First-principles data

Rh2IrZn [Cm] / r2SCAN meta-GGA / imaginary dielectric function ε_2 (interband only) at 3 eV 18 / imaginary dielectric function ε_2 (interband only) at 5 eV 6.1
Pb2SbI [R-3m] / r2SCAN+rVV10 / first-neighbor distance r(Pb–Sb) 3.12 Å / first-neighbor distance r(Pb–I) 3.47 Å
Fe3Co2Pt3 [Immm] / r2SCAN meta-GGA / Co magnetic moment 1.98 μB
RbLaTeSe [R3m] / r2SCAN+rVV10 / mean Bader basin volume V_Bader of Rb 29.8 Å3 / mean Bader basin volume V_Bader of La 23.3 Å3 / mean Bader basin volume V_Bader of Te 51.3 Å3 / mean Bader basin volume V_Bader of Se 43.2 Å3
Cs2PbAt2Cl2 [I4/mmm] / r2SCAN shifted to the HSE06 gap+SOC / calculated E_onset − E_g 0.00 eV / photon energy hν at the 10 per micron onset of direct absorption 2.83 eV / direct-transition absorption coefficient α(589 nm) 3.0 per μm / photovoltaic efficiency limit of a 0.5 μm film from direct optical transitions 24.4 %
KPbDyBr6 [P-31c] / r2SCAN+rVV10 / electron effective mass 3.10 m0
Ni2Pt5Ge [Pbam] / r2SCAN meta-GGA / total magnetic moment per atom 0.0 μB per atom
SbAt3Cl8 [P-1] / r2SCAN+rVV10 / EFG tensor eigenvalue V_zz for Sb 11.5 ×10²¹ V/m² / η of the EFG at Sb 0.38 / magnitude of C_Q(Sb) 151 MHz / highest Sb NQR frequency 44.2 MHz
AuZr6N4 [Cmcm] / HSE06 hybrid DFT / bandgap calculated with spin–orbit coupling (SOC) 0.00 eV
Sr2GaSnP [P21/m] / r2SCAN+rVV10 / EFG tensor eigenvalue V_zz for Ga 13.3 ×10²¹ V/m² / η of the EFG at Ga 0.37 / magnitude of C_Q(Ga) 55.1 MHz / highest Ga NQR frequency 28.1 MHz / EFG tensor eigenvalue V_zz for Sn 6.45 ×10²¹ V/m² / η of the EFG at Sn 0.93
K2Ag2TeSe4 [C2/m] / r2SCAN+rVV10 / mean Bader basin volume V_Bader of K 21.2 Å3 / mean Bader basin volume V_Bader of Ag 19.9 Å3 / mean Bader basin volume V_Bader of Te 22.7 Å3 / mean Bader basin volume V_Bader of Se 32.9 Å3
Be4B6O12Se [I-43m] / r2SCAN meta-GGA / EFG tensor eigenvalue V_zz for Se 0.00 ×10²¹ V/m²
SrZrTiIr2 [I-4m2] / r2SCAN meta-GGA / Re ε_r at 633 nm wavelength 4.9 / Im(ε) at 633 nm 16
Y5Ru4Rh [P4/mmm] / r2SCAN meta-GGA / width of the hyperbolic region 0.00 eV / average interband dielectric loss factor ε″ over the 800–2500 nm band 15
TiVWAl [F-43m] / r2SCAN meta-GGA / number of 3p electrons per aluminum atom in filled states 2.6 / occupied Al 3p band center relative to the Fermi level -3.00 eV
tetragonal NbO(PO4) / HSE06 hybrid DFT / calculated minimum direct energy gap 5.20 eV / bandgap calculated with spin–orbit coupling (SOC) 4.97 eV